Calculated properties

Task: estimate the rev-vdW-DF2 result for MoF₆ (solid) (molecular crystal, space group Pnma, 4 formula units per primitive cell) (remark: the volume may be wrong, to judge by measurements).
Answer: average molybdenum–fluorine bond length 1.848 Å, minimum intermolecular F–F distance 2.95 Å and shortest non-bonded Mo...F distance between molecules 3.64 Å